[MACE-MPA-0 (machine-learned potential)] Ca3Mg (space group Cmcm): atomic volume = 37.6 Å3/atom
[DFT (PBEsol)] Ti6Al3C2N (space group P6322), -1.5% biaxial strain in the (0001) plane: atomic volume = 13.1 Å3/atom
[DFT (PBEsol)] Ag8Ga (space group I4/mmm): atomic volume = 16.5 Å3/atom
[SevenNet-l3i5+D3(BJ) (machine-learned potential)] InGaPSb (space group R3m), uniaxial strain ∥ [11-20]: -3%: atomic volume = 26.7 Å3/atom